First-principles data

ZnTiO3 [Cmc21] / r²SCAN / lattice parameter a 3.020 Å / unit-cell parameter b 13.71 Å / lattice constant c 5.093 Å / crystal density 5.080 g cm⁻³ / mean nearest-neighbour (NN) spacing 1.890 Å [experiment: ZnTiO3 (R-3): density 5.12 g/cm³ (298 K)]